Computed values

| Crystal | Space group | System | Method | Vacuum work function [eV] |
|---|---|---|---|---|
| VNiGe | P21/m, no. 11 | (010) slab, slab thickness = 12.1 Å | r²SCAN | 4.68 |
| B3N2P | I-4m2, no. 119 | (100) slab, slab thickness = 8.3 Å | PBEsol | 4.53 |